Simulation summary

| formula | symmetry | method | result |
|---|---|---|---|
| AgSbOS | P2$_{1}$, No. 4 | DFT-r2SCAN | average net Bader charge per Ag atom 0.36 e; average net Bader charge per Sb atom 1.73 e; average net Bader charge per O atom -1.27 e; average net Bader charge per S atom -0.82 e |
| Ti2CrMn5B2 | P4/mbm | DFT-r2SCAN | average net Bader charge per Ti atom 1.36 e; average net Bader charge per Cr atom 0.08 e; average net Bader charge per Mn atom -0.11 e; average net Bader charge per B atom -1.13 e |
| LaNi2Sn2 | P21/m | DFT-r2SCAN | average net Bader charge per La atom 1.53 e; average net Bader charge per Ni atom -0.60 e; average net Bader charge per Sn atom -0.16 e |
| Ba$_{3}$CaU$_{2}$S$_{9}$ | P$\bar{3}$m1, No. 164 | r2SCAN+rVV10 | average net Bader charge per Ba atom 1.60 e; average net Bader charge per Ca atom 1.47 e; average net Bader charge per U atom 2.15 e; average net Bader charge per S atom -1.18 e |